Simulation summary

Mg on C's site in C in Fd-3m (charge -2) was studied in r²SCAN, where its off-centre shift of magnesium relative to the lattice site equals 0.00 Å. Within r²SCAN, substitutional Mg on the Ge site in zinc-blende GeSi in No. 216 (neutral defect with 2 unpaired electrons, host modeled as ordered) (remark: rough, as its electronic state depends on the k-points) is found to have an off-centre shift of magnesium relative to the lattice site of 0.00 Å.